a parallel bilayer of WSe2 in AbA AbA stacking, under a vertical pressure of 1 GPa, sites lettered from the bottom, anions in capitals | rev-vdW-DF2 (remark: not checked against measurements; sensitive to the choice of valence shells) | relative enthalpy ΔH with respect to AbA BcB stacking 108.23 meV per unit cell | distance from the top atomic plane of the lower layer to the bottom atomic plane of the upper layer 3.652 angstrom